DFT results

We ran MEAM (force field) on a (110) slab of Fe2CoNi4 [#139] (3.5 Å film) and found that its surface energy is 2.00 J/m².

We ran rVV10 on Bi replacing Ta (site 1 of 2) in 4Hc-tantalum diselenide (1 in 12) and found that its density of states within about 0.4 eV of the Fermi level is 0.645 states/eV per atom.